hydroxyl-covered (0001) face of alpha-Al₂O₃ bearing 15.3 bridged OH groups per square nanometre, F atom (bonded to Zr) of intact adsorbed ZrF4, coverage 0.73 per nm² | r2SCAN+rVV10 | interatomic distance between bonded F and Zr atoms 1.92 Å | vertical position with respect to the top non-H surface atom prior to adsorption 3.8 Å